C₈H₁₆Ba₂O₁₄ (P-1) | r²SCAN+SOC | valence-band spin splitting: 0.00 meV | valence-band spin-splitting strength αv: 0.00 eV Å | CB spin splitting: 0.00 meV | conduction-band spin-splitting coefficient α: 0.00 eV Å
orthorhombic ruthenium diboride | r²SCAN | C44: 219 GPa | C55: 112 GPa | C66: 186 GPa
C₇H₉ClN₄O₄S (P-1) | r²SCAN+rVV10 shifted to the HSE06 gap | static refractive index n(0): 1.91 | ε_inf: 3.65 | n(589 nm): 2.06 | static electronic birefringence: 0.680 | optical birefringence at 589 nm: 0.971 | optical absorption edge at 1 μm⁻¹ (direct transitions only): 2.85 eV
Ni₆Ga₂H (Fm-3m) | r²SCAN | abs. cross section per particle volume (small sphere in water, 400–700 nm): 19 μm²/μm³ | abs. cross section per particle volume (small sphere in water, 700–1350 nm): 2.4 μm²/μm³
CuCd₂(PO₄)₂ (P-1) | r²SCAN+U | Neel temperature: 2.8 K | MFA critical temperature Tc: 5.8 K | Curie-Weiss temperature θCW: 2.9 K | magnon band width: 5.3 meV | maximum magnon velocity: 0.98 km s⁻¹ | minimum magnon velocity v_min: 0.15 km s⁻¹
NiPdAu₂ (P4/mmm) | r²SCAN | imaginary part of the interband dielectric function at 3 eV: 11 | imaginary part of the interband dielectric function at 5 eV: 5.1
BaCaAu₂In (I-4m2) | r²SCAN | imaginary part of the interband dielectric function at 0.5 eV: 77 | imaginary part of the interband dielectric function at 0.75 eV: 48 | imaginary part of the interband dielectric function at 1 eV: 22 | imaginary part of the interband dielectric function at 1.25 eV: 24 | imaginary part of the interband dielectric function at 1.5 eV: 20 | imaginary part of the interband dielectric function at 2 eV: 13
V4Cr2C3S3 (C2/c) | HSE | calculated bandgap energy: 1.2 eV
RbBCl4 (P-421c) | r²SCAN+rVV10 | E_f: -1.6 eV per atom [experiment: RbBCl4 (phase not stated): formation enthalpy = -220.7 kcal/mol]
MnFeCoGe (F-43m) | r²SCAN | 450 nm reflectance: 48 % | 550 nm reflectance: 54 % | 633 nm reflectance: 51 % | 650 nm reflectance: 49 %
LiLa₂ReO₆ (P2₁/c) | r²SCAN | E(VB) − E(VB−1) in the spin channel of the valence-band maximum: 0.00 eV
Li₃PaPu₃S₈ (R-3m) | r²SCAN | magnetic polarization J: 0.54 T
Mg₃Ag₂In₃ (R32) | r²SCAN | Ag 4d partial density of states at the Fermi level per eV per Ag atom: 0.056 | In 5s partial density of states at the Fermi level per eV per In atom: 0.13 | In 5p partial density of states at the Fermi level per eV per In atom: 0.53
Zr₆FeZn (C2/m) | r²SCAN | E_f: 0.0 eV per atom
NaAcCr₂O₈ (I-4m2) | r²SCAN shifted to the HSE06 gap | n(E ⊥ c) at 589 nm: 2.04 | nc(589 nm): 2.16
Li₃TbBi₂ (P-3m1) | r²SCAN | density of states at the Fermi level with spin-orbit coupling: 0.07 per eV per atom